Calculations on an isolated system of one neutral iron atom and one neutral molybdenum atom (lowest electronic state identified) with scalar-relativistic r²SCAN yield an energy difference ΔE between the second-lowest and lowest electronic configurations found at a separation of 1.2 Å of 0.13 eV, an energy difference ΔE between the second-lowest and lowest electronic configurations found at a separation of 1.3 Å of 0.43 eV, an energy difference ΔE between the second-lowest and lowest electronic configurations found at a separation of 1.4 Å of 0.57 eV, an energy difference ΔE between the second-lowest and lowest electronic configurations found at a separation of 1.5 Å of 0.63 eV, an energy difference ΔE between the second-lowest and lowest electronic configurations found at a separation of 1.6 Å of 0.59 eV and an energy difference ΔE between the second-lowest and lowest electronic configurations found at a separation of 1.8 Å of 0.17 eV.

With scalar-relativistic r²SCAN, we obtain for an isolated system of one neutral nitrogen atom and one neutral phosphorus atom (lowest electronic state identified) an energy difference ΔE between the second-lowest and lowest electronic configurations found at a separation of 0.1 Å of 0.03 eV, an energy difference ΔE between the second-lowest and lowest electronic configurations found at a separation of 0.125 Å of 0.28 eV, an energy difference ΔE between the second-lowest and lowest electronic configurations found at a separation of 0.7 Å of 0.84 eV and an energy difference ΔE between the second-lowest and lowest electronic configurations found at a separation of 0.8 Å of 0.20 eV.

Calculations on an isolated system of one neutral zirconium atom and one neutral tellurium atom (lowest electronic state identified) with scalar-relativistic r²SCAN yield an energy difference ΔE between the second-lowest and lowest electronic configurations found at a separation of 1.4 Å of 0.06 eV, an energy difference ΔE between the second-lowest and lowest electronic configurations found at a separation of 1.5 Å of 0.41 eV, an energy difference ΔE between the second-lowest and lowest electronic configurations found at a separation of 1.6 Å of 0.24 eV, an energy difference ΔE between the second-lowest and lowest electronic configurations found at a separation of 1.8 Å of 0.52 eV, an energy difference ΔE between the second-lowest and lowest electronic configurations found at a separation of 2 Å of 0.50 eV and an energy difference ΔE between the second-lowest and lowest electronic configurations found at a separation of 2.2 Å of 0.63 eV.

Calculations on an isolated system of one neutral boron atom and one neutral neon atom (lowest electronic state identified) with scalar-relativistic r²SCAN yield an energy difference ΔE between the second-lowest and lowest electronic configurations found at a separation of 2.6 Å of 0.19 eV.